Simulation summary

crystal	case	method	remark	result
gas-phase reaction B(CH3)3 + HCOOH → B(CH3)2(OCHO) + CH4	-	r²SCAN-D4//ωB97X-D3(BJ)	the same calculation in ωB97M-V missed its lab check on activation energies	singlet TS enthalpy relative to isolated reactants (T = 298 K) 16.8 kJ mol⁻¹
the gas-phase ligand exchange TiCl4 + SiH(CH3)3 → TiHCl3 + SiCl(CH3)3	-	CCSD(T)//ωB97X-D3(BJ)	not checked against measurements; its basis overbinds saddles with such heavy atoms, so the barrier is probably too low	singlet TS enthalpy relative to isolated reactants (T = 298 K) 101.1 kJ mol⁻¹
gas-phase reaction Ga(C2H5)3 + HCl → Ga(C2H5)2Cl + C2H6	-	r²SCAN-D4//ωB97X-D3(BJ)	the same calculation in ωB97M-V missed its lab check on activation energies	singlet TS enthalpy relative to isolated reactants (T = 298 K) -12.1 kJ mol⁻¹
gas-phase oxidative addition Rh(hfac)(CO) + NH3 → RhH(hfac)(NH2)(CO)	hfac: hexafluoroacetylacetonate	PW6B95-D3(BJ)//ωB97X-D3(BJ)	the same calculation in ωB97M-V missed its lab check on activation energies	singlet TS enthalpy relative to isolated reactants (T = 298 K) 0.4 kJ mol⁻¹
gas-phase reaction Mo(CO)5 + Si(OH)2(OSiH3)2 → MoH(OSi(OH)(OSiH3)2)(CO)5	second reactant: a molecular model of a geminal silanol; surface modeled: silica	ωB97M-V//ωB97X-D3(BJ)	not checked against measurements	singlet TS enthalpy relative to isolated reactants (T = 298 K) 61.3 kJ mol⁻¹
the gas-phase protolysis MoF6 + HCl → MoClF5 + HF	-	CCSD(T)//ωB97X-D3(BJ)	the same calculation in ωB97M-V missed its lab check on activation energies; part of the path wasn't followed, so the barrier may be higher; its basis overbinds saddles with such heavy atoms, so the barrier is probably too low	singlet TS enthalpy relative to isolated reactants (T = 298 K) 95.7 kJ mol⁻¹
gas-phase reaction SiH2(NMe2)2 + HF → SiH2F(NMe2) + HNMe2	-	CCSD(T)//PBE0-D3(BJ)	not checked against measurements; the barrier from the reactants' complex may be much higher	enthalpy of activation, ΔH‡, at T = 298 K for a single step, with separated reactants as the zero of enthalpy 8.6 kJ mol⁻¹
gas-phase reaction Ge(OEt)4 → GeH(OEt)3 + MeCHO	-	r²SCAN-D4//PBE0-D3(BJ)	not checked against measurements	single-step barrier height in enthalpy at 298 K 231.0 kJ mol⁻¹
gas-phase reaction BiH2(NEtMe) → BiH2(NHMe) + C2H4	-	ωB97M(2)//PBE0-D3(BJ)	not checked against measurements	single-step barrier height in enthalpy at 298 K 252.6 kJ mol⁻¹
gas-phase reaction ZnMe(NiPr2) → ZnMe(NHiPr) + propene	-	ωB97M-V//PBE0-D3(BJ)	not checked against measurements	single-step barrier height in enthalpy at 298 K 258.2 kJ mol⁻¹; Gibbs free energy of activation at 298 K and 1 bar (one step) 259 kJ mol⁻¹; Gibbs free energy of activation at 500 K and 1 bar (one step) 259 kJ mol⁻¹; Gibbs free energy of activation at 700 K and 1 bar (one step) 260 kJ mol⁻¹
the gas-phase abstraction MoCl4 + H → MoCl3 + HCl	-	r²SCAN-D4//ωB97X-D3(BJ)	the same calculation in ωB97M-V missed its lab check on activation energies	transition-state enthalpy relative to the free reactants at 298 K for the quartet pathway -16.2 kJ mol⁻¹
gas-phase reaction Mg(OiPr)2 → MgH(OiPr) + Me2CO	-	PBE0-D3(BJ)	not checked against measurements; the saddle lies below the separated products	single-step barrier height in enthalpy at 298 K 112.2 kJ mol⁻¹; ΔS‡ (298 K, 1 bar), one step 1 J/(mol K)
gas-phase reaction CrO2Cl2 + HCOOH → CrO2(HCOO)Cl + HCl	-	PW6B95-D3(BJ)//ωB97X-D3(BJ)	the same calculation in ωB97M-V missed its lab check on activation energies	singlet TS enthalpy relative to isolated reactants (T = 298 K) 61.6 kJ mol⁻¹
gas-phase abstraction reaction of TaF5 with CH3 to give TaF4 and CH3F	-	r²SCAN-D4//ωB97X-D3(BJ)	the same calculation in ωB97M-V missed its lab check on activation energies; the saddle lies below the separated products; strong spin-orbit coupling is left out	H(TS) − H(separated reactants) at 298 K on the doublet (S = 1/2) surface 127.8 kJ mol⁻¹
gas-phase silylation reaction SiCl4 + SiH2Cl2 → SiHCl2SiCl3 + HCl	-	ωB97M-V//ωB97X-D3(BJ)	not checked against measurements	singlet TS enthalpy relative to isolated reactants (T = 298 K) 284.9 kJ mol⁻¹
gas-phase reaction WO(NMe2)4 → W(O)H(NMe2)3 + MeN=CH2	-	CCSD(T)//PBE0-D3(BJ)	not checked against measurements	single-step barrier height in enthalpy at 298 K 153.1 kJ mol⁻¹